crystal	space group	theory	remark	E_mix (ref. Bi4Se3O4 and As4Se3O4, both Amm2) [meV atom⁻¹]
orthorhombic Bi2As2Se3O4	Amm2, orthorhombic	SCAN+rVV10	doubtful: it includes the strain energy of another functional's geometry	22.83